Calculated properties

- trigonal Pb2CaI6 (P3m1, #156), under biaxial strain of +0.75% in the (0001) plane: PBE+D3(BJ) hole mass (harmonic mean over directions) 0.869 m_e, energy relative to the unstrained cell 0.378 meV/atom, mean in-plane stress, positive in tension 0.206 GPa